Calculated properties

We ran PBEsol on a neutral Fr vacancy in FrAg2CuSe2 (C2/m) (24-atom cell, from the pure elements) and found that its formation energy is 3.13 eV. When a Ga_In⁰ center (next to 2 As and 2 Sb) in In₂Ga₃AsSb₄ (Imm2) (30-atom simulation cell, with respect to the elemental phases) is calculated with rev-vdW-DF2 (remark: doubtful: it includes the strain energy of another functional's geometry), the formation energy is -0.28 eV. We ran MACE-MPA-0 (machine-learned potential) on a neutral C interstitial in Y2PdAg (P4/mmm) (32-atom cell, from the pure elements) and found that its formation energy is 0.56 eV. We ran rev-vdW-DF2 on a V_Pt⁰ center (4-fold site) in Y₂Pt₃PdGe₄ (P4̄m2) (30-atom simulation cell, with respect to the elemental phases) (remark: doubtful: it includes the strain energy of another functional's geometry) and found that its formation energy is 1.44 eV. When a Hᵢ⁰ center in BeCd₃S₂Te₂ (R3m) (32-atom simulation cell, with respect to the elemental phases) is calculated with r2SCAN+D3(BJ) (remark: doubtful: it includes the strain energy of another functional's geometry), the formation energy is 1.96 eV. We ran HSE06 on a Bᵢ⁰ center in La₂GaSb₄ (P4̄m2) (28-atom simulation cell, with respect to the elemental phases) (remark: doubtful: it includes the strain energy of another functional's geometry) and found that its formation energy is 2.94 eV. When a neutral C vacancy (next to 1 Mo and 3 Si) in W2MoSiC4 (P3m1) (32-atom cell, from the pure elements) is calculated with SCAN+rVV10 (remark: doubtful: it includes the strain energy of another functional's geometry), the formation energy is 1.96 eV. We ran r2SCAN on a V_O⁰ center in SrNbO₃ (R3̄c) (40-atom simulation cell, with respect to the elemental phases) (remark: doubtful) and found that its formation energy is 6.38 eV.